In7PAs4Sb2 (P1), neutral As interstitial, 28-atom cell, from the pure elements; AM05 (remark: doubtful: it includes the strain energy of another functional's geometry); formation energy: 2.71 eV
CuPd$_{2}$Mg (P4/mmm), Vac$_\text{Pd}^{0}$ center, 32-site supercell, all Δμ = 0 relative to the elemental phases; DFT-r2SCAN; formation energy: 1.54 eV
Sr$_{3}$BaS$_{4}$ (P4/mmm), Vac$_\text{S}^{0}$ center (next to 6 Sr), 32-site supercell, all Δμ = 0 relative to the elemental phases; optPBE-vdW (remark: doubtful: it includes the strain energy of another functional's geometry); formation energy: 5.23 eV
NbScSr$_{2}$O$_{6}$ (C2/m), Vac$_\text{Sr}^{0}$ center, 30-site supercell, all Δμ = 0 relative to the elemental phases; r2SCAN+rVV10 (remark: doubtful: it includes the strain energy of another functional's geometry); formation energy: 9.97 eV
NaLiSn2Br6 (R3), neutral Br vacancy (site 2 of 2), 30-atom cell, from the pure elements; DFT-HSE06 (remark: doubtful: it includes the strain energy of another functional's geometry); formation energy: 2.73 eV
TaNb2VN4 (P3m1), neutral V vacancy, 32-atom cell, from the pure elements; DFT-r2SCAN; formation energy: 4.08 eV
SnIn$_{3}$Cu$_{8}$ (Cm), Vac$_\text{In}^{0}$ center (next to 12 Cu, 1 In and 3 Sn), 36-site supercell, all Δμ = 0 relative to the elemental phases; BEEF-vdW (remark: doubtful: it includes the strain energy of another functional's geometry); formation energy: 0.05 eV
Ta4Mo2RuCo (R-3m), neutral Mo-on-Ta antisite (next to 3 Co, 4 Mo and 1 Ru), 32-atom cell, from the pure elements; DFT-HSE06 (remark: doubtful: it includes the strain energy of another functional's geometry); formation energy: 0.79 eV